Q: What does r2SCAN+rVV10 give for CoGa(110) on top of MgI2(0001) (remark: this method failed a lab check: work of separation)?
A: The work of separation is 0.271 J/m².